Simulation summary

Calculations on Cu9Ni2Y3 (Immm) with DFT-r2SCAN yield an average volume per atom of 15.2 Å3/atom.
Calculations on BiMg2O2(AsO4) (Cmcm) with DFT-r2SCAN yield an average volume per atom of 13.1 Å3/atom.
With r2SCAN+rVV10, we obtain for CrSn4Se8 (R-3m) an average volume per atom of 25.1 Å3/atom.
Calculations on PtPdNi4 (C2/m) with DFT-r2SCAN yield an average volume per atom of 12.2 Å3/atom.
With r2SCAN+rVV10, we obtain for YPm2Li3Te6 (C2/m) an average volume per atom of 29.3 Å3/atom.
Calculations on BaSrSn (Pnma) with DFT-r2SCAN yield an average volume per atom of 41.1 Å3/atom.
With r2SCAN+rVV10, we obtain for CrPoBr (P3m1) an average volume per atom of 27.8 Å3/atom.
Calculations on SrBi2O4 (R-3m) with r2SCAN+rVV10 yield an average volume per atom of 19.1 Å3/atom.
Calculations on HgCu2Br6 (C2/c) with r2SCAN+U+rVV10 yield an average volume per atom of 27.8 Å3/atom.
With r2SCAN+U+rVV10, we obtain for CsRbV2Cl8 (R-3) an average volume per atom of 31.5 Å3/atom.
With DFT-r2SCAN, we obtain for Ga7RhSr2 (P-4m2) an average volume per atom of 20.2 Å3/atom.
Calculations on PdTi6N (P-1) with DFT-r2SCAN yield an average volume per atom of 15.1 Å3/atom.
With DFT-r2SCAN, we obtain for Al9Ag2Ca3 (Immm) an average volume per atom of 20.0 Å3/atom.
With DFT-r2SCAN, we obtain for AgCuPd2 (R-3m) an average volume per atom of 14.7 Å3/atom.
Calculations on GaSb3Se6 (Cmc21) with r2SCAN+rVV10 yield an average volume per atom of 28.9 Å3/atom.
With DFT-r2SCAN, we obtain for SnIn6Mg2 (P-1) an average volume per atom of 25.2 Å3/atom.